evGW0 run on KPb2Ta3O10 [P4/mmm] finished: computed band gap = 3.8 eV
r2SCAN run on L12 ScRh3 finished: mass density = 9.93 g/cm3, energy above the lowest-energy combination of other phases = -45 meV/atom, atomization energy per atom = 5.73 eV per atom, density of states at the Fermi level = 0.87 per eV per atom